Calculated properties

IrAl in Pm-3m, cubic, randomly located nitrogen interstitial defects (N_i), 6.1 per 100 lattice sites, initial site selected by a machine-learning potential; DFT-PBEsol (remark: the interstitials may not be on their most stable site; many interstitials left their starting site); g(E_F), electronic density of states per atom at the Fermi level 0.18 states/(eV atom)
substitutional Ti on Si sites at the WSi2(110)/TiN(111) interface (tetragonal WSi2, N-terminated TiN), area per solute 0.71 nm², supercell with 4:9 surface cells, rotation angle 0.2°, in-plane strains in TiN of 1.2% and 0.4%; DFT-r2SCAN (remark: not checked against measurements; an idealized interface, with no sites tried inside the TiN; the solute relaxes over 1 Å off that site); energy change on moving the solute from a substitutional site in bulk WSi2 to the most stable segregation site -2.57 eV
an O vacancy near the interface of GeO2 on Ge(110), 3.3 Å into the amorphous GeO2 from interface 1, at a site bonded to 2 Ge, Fermi level at the VBM of Ge, against O2 molecules; DFT-r2SCAN (remark: one site in one model; not checked against measurements); E^f (q = 0) 2.77 eV
cubic CdTe, hydrogen in an interstitial position complexed with a vacant tellurium site, lowest formation energy configuration for each q; DD-r²SCAN (remark: the pair may not be bound; not checked against measurements); relaxation volume ΔV_rel of the +3 charge state, Fermi energy at the valence band edge 60.8 Å^3; defect relaxation volume in charge state +3 at E_F = E_CBM 100.7 Å^3; minimum dE_f/dε over defect orientations for biaxial tensile strain in the (001) plane, q = +3, E_F at the VBM -111 meV/%; (dE_f/dε_∥)_max over orientations, (001) biaxial strain, tension positive, q = +3, E_F = E_VBM -92 meV/%; lowest slope of formation energy vs. tensile strain among defect orientations, uniaxial stress along [110], charge +3, Fermi level at the valence band maximum -58 meV/%; maximum strain derivative of the defect formation energy over orientations, uniaxial tension along [110], charge state +3, Fermi level at the VBM -40 meV/%
Ta4N5 in I4/m, tetragonal, interstitial potassium (K_i) diffusion; DFT-r2SCAN; potassium Bader net charge in the minimum-energy state 0.58 e; μ(K) in the lowest-energy state 0 Bohr magnetons; defect-induced volume change upon relaxation, lowest-energy state 12.7 Å^3; closest K-N contact in the lowest-energy structure 2.34 Å
HI on Si-terminated tetragonal WSi2(112) with 14.5 preadsorbed O atoms per nm², A = 1.24 nm²; r²SCAN+rVV10//rev-vdW-DF2 (remark: the same calculation in rev-vdW-DF2 missed its lab check on clean surfaces; the surface itself rearranges; the layer has a lower arrangement that the search missed; may include a further rebuilding of the surface); adsorbate binding energy (negative = attractive) -0.43 eV
argutite (GeO2), vacancy-assisted diffusion of substitutional chlorine on oxygen sites, path: the lowest for long-range travel, charge +1; DFT-r2SCAN (remark: not checked against measurements); lowest eigenvalue of the saddle-point elastic dipole tensor relative to the orientation-averaged ground state (positive for lattice expansion) 15.4 eV; ΔP_2 (ΔP_1 ≤ ΔP_2 ≤ ΔP_3), principal values of the saddle-point elastic dipole minus the orientation-averaged ground-state dipole, positive = expansive 22.1 eV; largest principal value of the saddle-point elastic dipole tensor relative to the orientationally averaged ground-state dipole tensor (positive for lattice expansion) 29.8 eV
amorphous indium gallium oxide with an atomic In:Ga ratio of 1:5, Ga atom (bonded to 4 O at 1.82 to 1.86 Å), pristine, quenched model 5; LAK on r²SCAN geometries (remark: such values missed their lab check; a learned potential made the glass); quadrupole interaction constant C_Q of the ⁷¹Ga nucleus -17.4 MHz
thermal ALD of CuAl2 on Al/Cu-terminated θ-CuAl2(101) from [CuCl]3, then Al(C2H5)3, doses: 10 Pa for 2 s then 100 Pa for 10 s, with 5 s purges; a mean-field microkinetic model on rev-vdW-DF2 (worse than guessing on published processes) (remark: this model missed its lab check; growth may be false or begin too cold, as the functionals may put it too far downhill; growth from the precursor alone may be false; saturation is unsure, as dense layers rebuild the surface; unlimited, CVD-like growth from an endless supply of gas, off the film's composition; the amount may depend on the film's assumed reach; the co-reactant alone keeps depositing its own metal); net per-cycle Al growth at 300 °C 470 atoms/nm²; net per-cycle Cu growth at 300 °C 86 atoms/nm²; net per-cycle Al growth at 400 °C 15000 atoms/nm²; net per-cycle Cu growth at 400 °C 92 atoms/nm²
amorphous indium zinc oxide with an atomic In:Zn ratio of 1:1, O atom (neighbours Zn at 2.02 Å (which has 4 O), In at 2.12 Å (5 O), In at 2.16 Å (5 O), Zn at 2.26 Å (4 O); 1.61 Å from the defect) at an O vacancy (charge +2; the missing O was bonded to 2 In and 2 Zn; nearest metals Zn at 2.1 Å, Zn at 2.2 Å, In at 2.3 Å, In at 2.8 Å and In at 3.3 Å), spectrum broadened by 1 eV, photon energies calibrated using the experimental ZnO peak; LAK with a full core hole on r²SCAN geometries (remark: such values missed their lab check; a learned potential made the glass); rising-edge energy at 0.25 Mb in the O K-edge absorption spectrum 531.53 eV; O K-edge absorption centroid position in the 528–548 eV window 538.00 eV; O K-edge XANES peak energy (peak 1 of 3) 532.8 eV; energy of the 2nd of 3 peaks in the O K-edge XANES 535.8 eV; O K-edge absorption peak energy (3rd of 3 peaks) 538.5 eV
an O dangling bond (backed by one Si) with added F near the interface of SiO2 on Si(001) (model 3), 5.4 Å into the amorphous SiO2 from interface 1; TASK (remark: one site in one model; one charge is only metastable; a lower structure may be missing; the passivant doesn't stay bonded at the defect; the defect moves or rebonds away from this site; the same calculation in HSE06 missed its lab check); 0/-1 trap level above the silicon valence band edge -1.23 eV; -1/-2 trap level above the silicon valence band edge 1.19 eV
a-InGaZnO (In:Ga:Zn = 3:1:1), O atom (bonded to 2 In and 2 Zn; 2.97 Å from the defect) at an O vacancy (charge +2; the missing O was bonded to 3 In; nearest metals In at 2.4 Å, In at 2.5 Å, In at 3.0 Å, Zn at 3.1 Å and In at 3.2 Å); LAK on r²SCAN geometries (remark: such values missed their lab check; a learned potential made the glass); ¹⁷O quadrupolar coupling constant C_Q 2.59 MHz
wurtzite AlN in P63mc, C on N's site next to Ga on Al's site, charge 0, spin 1/2, about C1 symmetry, nucleus: Al with 3 N at 1.87 to 1.92 Å and 1 C at 1.95 Å, 1.95 Å from the atom with the most spin; DD-PBE0 on HSE06 geometries; ²⁷Al nuclear quadrupole coupling constant (NQCC) 4.05 MHz; net spin within the atom's Voronoi cell 0.026 electrons
a Si vacancy with added 3 H near the interface of Si3N4 on Si(001), 3.8 Å into the Si from interface 1; TASK (remark: one site in one model; shallow levels aren't counted); charge state of lowest formation energy with E_F at the silicon valence band edge 0.00 e; q(E_F = E_C), Si -1 e
the reaction Mo(N(CH3)2)4(g) + 2 SiH4(g) → MoSi2(s) + 4 HN(CH3)2(g) + 2 H2(g); ωB97M(2) with measured sublimation enthalpies and rev-vdW-DF2's formation energy of the solid (remark: the same calculation in ωB97M-V missed its lab check); reaction enthalpy at 298 K -3.76 eV
HfO2/SiO2/Si0.75Ge0.25(001) (channel strained to Si), Si atom (bonded to 1 H at 1.48 Å, 2 Si at 2.34 to 2.36 Å and 1 Ge at 2.39 Å; bonded to the added H; 1.5 Å into the Si0.75Ge0.25 from the Si0.75Ge0.25/SiO2 interface at the channel's upper face) at a Si vacancy with added 3 H (charge 0; spin moment 1 μB; 2.9 Å into the Si0.75Ge0.25 from the Si0.75Ge0.25/SiO2 interface at the channel's upper face) in a stack; HSE06 ΔSCF (remark: atoms' shifts narrowly missed their lab check; one small model of the interface; the alloy is an ordered stand-in; the mean of any spin-split line; the frozen core made Si's shifts 12% too large in test molecules); Si 2p BE shift (reference: mean line position inside defect-free Si0.75Ge0.25) -0.13 eV